Computed values

Mo self-diffusion along the Σ5 (001) twist grain boundary in bcc Mo
functional: r²SCAN
remark: this method missed its lab check
vacancy formation energy E_v^f (Mo): 1.40 eV
formation energy of the Mo self-interstitial atom (SIA): 2.04 eV